DFT results

gas-phase reaction GeMe2(NH2)2 → GeMe(NH2)2 + Me by a collision-limit estimate on CCSD(T)//PBE0-D3(BJ) (remark: not checked against measurements) => maximum possible log10 k∞ at 200 °C, k∞ in s⁻¹ -17.4, maximum possible log10 k∞ at 300 °C, k∞ in s⁻¹ -11.1, maximum possible log10 k∞ at 400 °C, k∞ in s⁻¹ -6.6
gas-phase reaction GeHMe3 → GeMe3 + H by a collision-limit estimate on r²SCAN-D4//PBE0-D3(BJ) (remark: not checked against measurements) => maximum possible log10 k∞ at 200 °C, k∞ in s⁻¹ -21.3, maximum possible log10 k∞ at 300 °C, k∞ in s⁻¹ -14.6, maximum possible log10 k∞ at 400 °C, k∞ in s⁻¹ -10.0
gas-phase reaction InMe2(iPr-amd) → InMe2 + iPr-amd, iPr-amd: N,N'-diisopropylacetamidinato by a collision-limit estimate on PBE0-D3(BJ) (remark: not checked against measurements) => maximum possible log10 k∞ at 200 °C, k∞ in s⁻¹ -18.1, maximum possible log10 k∞ at 300 °C, k∞ in s⁻¹ -11.3, maximum possible log10 k∞ at 400 °C, k∞ in s⁻¹ -6.6
the gas-phase reaction AlHF2 → AlF2 + H by a collision-limit estimate on ωB97M(2)//PBE0-D3(BJ) (remark: not checked against measurements) => maximum possible log10 k∞ at 200 °C, k∞ in s⁻¹ -22.6, maximum possible log10 k∞ at 300 °C, k∞ in s⁻¹ -15.7, maximum possible log10 k∞ at 400 °C, k∞ in s⁻¹ -10.9
gas-phase reaction AsPhCl2 → AsCl2 + Ph by a collision-limit estimate on ωB97M-V//PBE0-D3(BJ) (remark: not checked against measurements) => maximum possible log10 k∞ at 200 °C, k∞ in s⁻¹ -13.9, maximum possible log10 k∞ at 300 °C, k∞ in s⁻¹ -8.1, maximum possible log10 k∞ at 400 °C, k∞ in s⁻¹ -4.0
gas-phase reaction GeH4 → GeH3 + H by a collision-limit estimate on r²SCAN-D4//PBE0-D3(BJ) (remark: not checked against measurements) => maximum possible log10 k∞ at 200 °C, k∞ in s⁻¹ -20.6, maximum possible log10 k∞ at 300 °C, k∞ in s⁻¹ -14.0, maximum possible log10 k∞ at 400 °C, k∞ in s⁻¹ -9.3
the gas-phase reaction ScCl2(NHtBu) → ScCl2 + NHtBu by a collision-limit estimate on CCSD(T)//PBE0-D3(BJ) (remark: not checked against measurements) => maximum possible log10 k∞ at 200 °C, k∞ in s⁻¹ -26.4, maximum possible log10 k∞ at 300 °C, k∞ in s⁻¹ -18.4, maximum possible log10 k∞ at 400 °C, k∞ in s⁻¹ -12.7
gas-phase reaction BMe2(tBu) → BMe2 + tBu by a collision-limit estimate on ωB97M(2)//PBE0-D3(BJ) (remark: not checked against measurements) => maximum possible log10 k∞ at 200 °C, k∞ in s⁻¹ -23.6, maximum possible log10 k∞ at 300 °C, k∞ in s⁻¹ -16.0, maximum possible log10 k∞ at 400 °C, k∞ in s⁻¹ -10.6
gas-phase reaction SeCl(OH) → SeCl + OH by a collision-limit estimate on ωB97M-V//PBE0-D3(BJ) (remark: not checked against measurements) => maximum possible log10 k∞ at 200 °C, k∞ in s⁻¹ -12.7, maximum possible log10 k∞ at 300 °C, k∞ in s⁻¹ -7.6, maximum possible log10 k∞ at 400 °C, k∞ in s⁻¹ -4.0
the gas-phase reaction Al(nBu)Cl2 → AlCl2 + nBu by a collision-limit estimate on r²SCAN-D4//PBE0-D3(BJ) (remark: not checked against measurements) => maximum possible log10 k∞ at 200 °C, k∞ in s⁻¹ -13.8, maximum possible log10 k∞ at 300 °C, k∞ in s⁻¹ -7.8, maximum possible log10 k∞ at 400 °C, k∞ in s⁻¹ -3.7
gas-phase reaction [CdBr2]2 → 2 CdBr2 by a collision-limit estimate on CCSD(T)//PBE0-D3(BJ) (remark: not checked against measurements) => maximum possible log10 k∞ at 200 °C, k∞ in s⁻¹ 6.7, maximum possible log10 k∞ at 300 °C, k∞ in s⁻¹ 8.4, maximum possible log10 k∞ at 400 °C, k∞ in s⁻¹ 9.6
the gas-phase reaction MoF5(NHMe) → MoF5 + NHMe by a collision-limit estimate on ωB97M(2)//PBE0-D3(BJ) (remark: not checked against measurements) => maximum possible log10 k∞ at 200 °C, k∞ in s⁻¹ -4.7, maximum possible log10 k∞ at 300 °C, k∞ in s⁻¹ -0.5, maximum possible log10 k∞ at 400 °C, k∞ in s⁻¹ 2.5
gas-phase reaction Ge(NEtMe)2 → Ge(NEtMe) + NEtMe by a collision-limit estimate on PBE0-D3(BJ) (remark: not checked against measurements) => maximum possible log10 k∞ at 200 °C, k∞ in s⁻¹ -9.3, maximum possible log10 k∞ at 300 °C, k∞ in s⁻¹ -4.0, maximum possible log10 k∞ at 400 °C, k∞ in s⁻¹ -0.4
gas-phase reaction Si(CH2Ph)(NMe2)3 → Si(NMe2)3 + CH2Ph by a collision-limit estimate on r²SCAN-D4//PBE0-D3(BJ) (remark: not checked against measurements) => maximum possible log10 k∞ at 200 °C, k∞ in s⁻¹ -11.8, maximum possible log10 k∞ at 300 °C, k∞ in s⁻¹ -6.1, maximum possible log10 k∞ at 400 °C, k∞ in s⁻¹ -2.1
gas-phase reaction MgCl(OSiMe3) → MgCl + OSiMe3 by a collision-limit estimate on ωB97M(2)//PBE0-D3(BJ) (remark: not checked against measurements) => maximum possible log10 k∞ at 200 °C, k∞ in s⁻¹ -33.2, maximum possible log10 k∞ at 300 °C, k∞ in s⁻¹ -24.2, maximum possible log10 k∞ at 400 °C, k∞ in s⁻¹ -17.8
gas-phase reaction SiH2(NHtBu)2 → SiH2(NHtBu) + NHtBu by a collision-limit estimate on ωB97M(2)//PBE0-D3(BJ) (remark: not checked against measurements) => maximum possible log10 k∞ at 200 °C, k∞ in s⁻¹ -26.1, maximum possible log10 k∞ at 300 °C, k∞ in s⁻¹ -17.8, maximum possible log10 k∞ at 400 °C, k∞ in s⁻¹ -12.0
the gas-phase reaction ScCp2(OSiMe3) → ScCp2 + OSiMe3 by a collision-limit estimate on ωB97M-V//PBE0-D3(BJ) (remark: not checked against measurements; unsure, as CCSD(T) disagrees) => maximum possible log10 k∞ at 200 °C, k∞ in s⁻¹ -36.4, maximum possible log10 k∞ at 300 °C, k∞ in s⁻¹ -26.5, maximum possible log10 k∞ at 400 °C, k∞ in s⁻¹ -19.6
gas-phase reaction WCl5(NMe2) → WCl4(NMe2) + Cl by a collision-limit estimate on ωB97M-V//PBE0-D3(BJ) (remark: not checked against measurements) => maximum possible log10 k∞ at 200 °C, k∞ in s⁻¹ -4.4, maximum possible log10 k∞ at 300 °C, k∞ in s⁻¹ -0.6, maximum possible log10 k∞ at 400 °C, k∞ in s⁻¹ 2.0
gas-phase reaction SiF4(NH3) → SiF4 + NH3 by a collision-limit estimate on CCSD(T)//PBE0-D3(BJ) (remark: not checked against measurements; at the collision or kT/h limit) => maximum possible log10 k∞ at 200 °C, k∞ in s⁻¹ 13.0
gas-phase reaction AlMe2Et → AlMeEt + Me by a collision-limit estimate on ωB97M(2)//PBE0-D3(BJ) (remark: not checked against measurements) => maximum possible log10 k∞ at 200 °C, k∞ in s⁻¹ -21.4, maximum possible log10 k∞ at 300 °C, k∞ in s⁻¹ -14.6, maximum possible log10 k∞ at 400 °C, k∞ in s⁻¹ -9.9
gas-phase reaction Cr(dmp)3 → Cr(dmp)2 + dmp, dmp: 3-dimethylaminopropyl by a collision-limit estimate on PBE0-D3(BJ) (remark: not checked against measurements) => maximum possible log10 k∞ at 200 °C, k∞ in s⁻¹ 6.1, maximum possible log10 k∞ at 300 °C, k∞ in s⁻¹ 8.9, maximum possible log10 k∞ at 400 °C, k∞ in s⁻¹ 10.9
the gas-phase reaction Ru(C6H6)(dmbd) → Ru(dmbd) + C6H6, dmbd: 2,3-dimethylbutadiene by a collision-limit estimate on CCSD(T)//PBE0-D3(BJ) (remark: not checked against measurements) => maximum possible log10 k∞ at 200 °C, k∞ in s⁻¹ -17.1, maximum possible log10 k∞ at 300 °C, k∞ in s⁻¹ -10.8, maximum possible log10 k∞ at 400 °C, k∞ in s⁻¹ -6.4
the gas-phase reaction VOCl3 → VOCl2 + Cl by a collision-limit estimate on ωB97M-V//PBE0-D3(BJ) (remark: not checked against measurements) => maximum possible log10 k∞ at 200 °C, k∞ in s⁻¹ -14.9, maximum possible log10 k∞ at 300 °C, k∞ in s⁻¹ -9.3, maximum possible log10 k∞ at 400 °C, k∞ in s⁻¹ -5.4
gas-phase reaction GaH3(CO) → GaH3 + CO by a collision-limit estimate on ωB97M(2)//PBE0-D3(BJ) (remark: not checked against measurements) => maximum possible log10 k∞ at 200 °C, k∞ in s⁻¹ 12.7
the gas-phase reaction ZnMe(Me-amd) → ZnMe + Me-amd, Me-amd: N,N'-dimethylacetamidinato by a collision-limit estimate on ωB97M-V//PBE0-D3(BJ) (remark: not checked against measurements; unsure, as CCSD(T) disagrees) => maximum possible log10 k∞ at 200 °C, k∞ in s⁻¹ -21.1, maximum possible log10 k∞ at 300 °C, k∞ in s⁻¹ -14.2, maximum possible log10 k∞ at 400 °C, k∞ in s⁻¹ -9.3
gas-phase reaction NCl3 → NCl2 + Cl by a collision-limit estimate on CCSD(T)//PBE0-D3(BJ) (remark: not checked against measurements) => maximum possible log10 k∞ at 200 °C, k∞ in s⁻¹ 1.4, maximum possible log10 k∞ at 300 °C, k∞ in s⁻¹ 4.1, maximum possible log10 k∞ at 400 °C, k∞ in s⁻¹ 6.0
gas-phase reaction Cu(acac)(NCMe) → Cu(acac) + MeCN, NCMe: acetonitrile, acac: acetylacetonato by a collision-limit estimate on PBE0-D3(BJ) (remark: not checked against measurements) => maximum possible log10 k∞ at 200 °C, k∞ in s⁻¹ 3.2, maximum possible log10 k∞ at 300 °C, k∞ in s⁻¹ 5.5, maximum possible log10 k∞ at 400 °C, k∞ in s⁻¹ 7.1
gas-phase reaction GaMe3(thf) → GaMe3 + THF, thf: tetrahydrofuran by a collision-limit estimate on PBE0-D3(BJ) (remark: not checked against measurements) => maximum possible log10 k∞ at 200 °C, k∞ in s⁻¹ 12.3
the gas-phase reaction LaMe3 → LaMe2 + Me by a collision-limit estimate on PBE0-D3(BJ) (remark: not checked against measurements) => maximum possible log10 k∞ at 200 °C, k∞ in s⁻¹ -10.5, maximum possible log10 k∞ at 300 °C, k∞ in s⁻¹ -5.6, maximum possible log10 k∞ at 400 °C, k∞ in s⁻¹ -2.2
gas-phase reaction SiH3(NiPr2) → SiH3 + NiPr2 by a collision-limit estimate on ωB97M-V//PBE0-D3(BJ) (remark: not checked against measurements) => maximum possible log10 k∞ at 200 °C, k∞ in s⁻¹ -22.0, maximum possible log10 k∞ at 300 °C, k∞ in s⁻¹ -14.9, maximum possible log10 k∞ at 400 °C, k∞ in s⁻¹ -9.9
gas-phase reaction Co(acac)(C2H4)2 → Co(acac)(C2H4) + C2H4, acac: acetylacetonato by a collision-limit estimate on ωB97M-V//PBE0-D3(BJ) (remark: not checked against measurements; a ground state's spin is unsure; at the collision or kT/h limit) => maximum possible log10 k∞ at 200 °C, k∞ in s⁻¹ 13.0, maximum possible log10 k∞ at 300 °C, k∞ in s⁻¹ 13.1, maximum possible log10 k∞ at 400 °C, k∞ in s⁻¹ 13.1
the gas-phase reaction TaF4I → TaF3I + F by a collision-limit estimate on ωB97M(2)//PBE0-D3(BJ) (remark: not checked against measurements) => maximum possible log10 k∞ at 200 °C, k∞ in s⁻¹ -44.4, maximum possible log10 k∞ at 300 °C, k∞ in s⁻¹ -33.5, maximum possible log10 k∞ at 400 °C, k∞ in s⁻¹ -25.9